With r²SCAN, we obtain for Pt2Ag3 in I4/mmm (on the lattice of Pt2Pd3) an average DOS within approximately ±0.2 eV of the Fermi level of 0.364 states/eV per atom, a shear modulus (VRH average) of 64.42 GPa, a Hill Young's modulus EH of 177.6 GPa, a C11 of 341.4 GPa, a C12 of 167.4 GPa and a C13 of 222.2 GPa.
Calculations on tetragonal WVO4 in I41md (-1.5% strain applied along the [100] axis) with GGA-PBEsol yield an average DOS within approximately ±0.4 eV of the Fermi level of 0.386 states/eV per atom, an E_strain of 3.002 meV/atom and a uniaxial normal stress (compression negative) of -5.883 GPa.
With PET-OMat-S (machine-learned potential), we obtain for monoclinic MgCd2HgSTe3 in Pm an E_form of -0.50 eV per atom.
Calculations on monoclinic SrTeF6 in C2/m with GGA-PBEsol yield an a of 10.97 Å, a unit-cell parameter b of 6.364 Å, a c lattice constant of 6.333 Å, a crystal density of 3.027 g cm⁻³, an average nearest-neighbor distance ⟨dNN⟩ of 2.138 Å and an angle β between the conventional lattice vectors a and c of 125.2 degrees.
Calculations on rhombohedral LaCoO3 (under biaxial strain of -0.5% in the (0001) plane) with GGA-PBEsol yield an average DOS within approximately ±0.2 eV of the Fermi level of 0.504 states/eV per atom, an E_strain of 0.692 meV/atom and a mean in-plane stress (negative in compression) of -1.712 GPa.
With PBEsol+SOC, we obtain for tetragonal PuSe2 in P4/nmm (under biaxial strain of +1% in the (001) plane) a total magnetic moment per atom of 1.53 μ_B/atom.
Calculations on trigonal WMoSeTe3 in P3m1 with HSE yield a computed direct band gap of 0.736 eV.
With r²SCAN, we obtain for tetragonal Ti4NbCo5 in P4/mmm (at p = 12 GPa) (remark: doubtful) a total magnetic moment per atom of 0.41 μ_B/atom.
Calculations on MgAgZn2S4 in Ama2 with r²SCAN yield an average DOS within approximately ±0.4 eV of the Fermi level of 0.384 states/eV per atom, a shear modulus (VRH average) of 17.83 GPa, a Hill Young's modulus EH of 49.21 GPa, a Poisson's ratio (Hill) of 0.380, a longitudinal sound velocity vl (polycrystalline) of 4.892 km/s and a polycrystalline shear wave velocity of 2.154 km/s.
Calculations on tetragonal Sn6Si3C in I-4m2 with GGA-PBEsol yield an E_form of 0.39 eV per atom.
Calculations on hexagonal V2CTe in P63/mmc with HSE yield a computed band-gap energy of 0.00 eV.
Calculations on hexagonal Nb2AuC in P63/mmc (+3% biaxial (11-20) strain at constant perpendicular cell length) with r²SCAN yield an average nearest-neighbor distance ⟨dNN⟩ of 2.396 Å, a shortest Nb–neighbor distance in the first coordination shell of 2.194 Å and a distance from Nb to its farthest first-shell neighbor of 2.223 Å.